Calculated properties

Calculations on acetone adsorbed on amorphous SiO2 with 4.1 OH/nm² (slab cell with a surface area of 1.45 nm²) with HSE06-D3(BJ)//r2SCAN+rVV10 (remark: not checked against measurements; one patch of a glass that a learned potential made; the slab has a lower form) yield a molecular adsorption energy (negative if bound) of -1.20 eV.
Calculations on bis(ethylcyclopentadienyl)ruthenium adsorbed on a full inhibitor layer of butylamine (bound by BuNH2 → C4H11N*; 1.7 per nm²), less one molecule per cell, on amorphous Si3N4, surface groups: 4.3 NH2/nm² + 4.3 NH/nm² (slab cell with a surface area of 1.16 nm²) with ωB97M-V//r2SCAN+rVV10 (remark: not checked against measurements; one patch of a glass that a learned potential made; the slab has a lower form) yield a molecular adsorption energy (negative if bound) of -1.19 eV.
Calculations on bis(ethylcyclopentadienyl)ruthenium adsorbed on a full inhibitor layer of 3-hexyne (bound by hexyne + H* → C6H11*; 2.5 per nm²), less one molecule per cell, on amorphous HfO2 with 6.7 OH/nm² (slab cell with a surface area of 1.19 nm²) with r2SCAN+rVV10 (remark: not checked against measurements; crowded by its periodic images; one patch of a glass that a learned potential made) yield a molecular adsorption energy (negative if bound) of -0.99 eV.
Calculations on Hf(NO3)4 adsorbed on a full inhibitor layer of acetylacetone (enol) (bound by Hacac → C5H7O2* + ½ H2; 2.7 per nm²) on clean (110) facet of W (slab cell with a surface area of 1.48 nm²) with optB88-vdW//r2SCAN+rVV10 (remark: not checked against measurements) yield a molecular adsorption energy (negative if bound) of -1.01 eV.
With rev-vdW-DF2//r2SCAN+rVV10, we obtain for tricarbonyl(1,3-cyclohexadiene)ruthenium adsorbed on O-terminated TiN(111) with 1 ML O on the sites of the next N layer and H on 1/3 of the O atoms (slab cell with a surface area of 0.93 nm²) (remark: not checked against measurements) a molecular adsorption energy (negative if bound) of -0.74 eV.
With optB88-vdW//r2SCAN+rVV10, we obtain for bis(ethylcyclopentadienyl)ruthenium adsorbed on a full inhibitor layer of butanoic acid (bound by nPrCOOH → C4H7O2* + ½ H2; 6.3 per nm²), less one molecule per cell, on clean (0001) facet of Ru (slab cell with a surface area of 1.57 nm²) (remark: not checked against measurements) a molecular adsorption energy (negative if bound) of -0.69 eV.
With optB88-vdW//r2SCAN+rVV10, we obtain for MoOCl4 adsorbed on a full inhibitor layer of ethanol (bound by EtOH + OH* → C2H5O* + H2O; 5.4 per nm²) on amorphous Al2O3 with 7.2 OH/nm² (slab cell with a surface area of 1.11 nm²) (remark: not checked against measurements; one patch of a glass that a learned potential made; the slab has a lower form) a molecular adsorption energy (negative if bound) of -0.73 eV.
Calculations on bis(ethylcyclopentadienyl)ruthenium adsorbed on a full inhibitor layer of ethanol (bound by EtOH + OH* → C2H5O* + H2O; 4.5 per nm²) on hydroxylated (-111) surface of monoclinic ZrO2, with 4.5 bridging OH groups per nm² (slab cell with a surface area of 1.33 nm²) with ωB97M-V//r2SCAN+rVV10 (remark: not checked against measurements) yield a molecular adsorption energy (negative if bound) of -0.87 eV.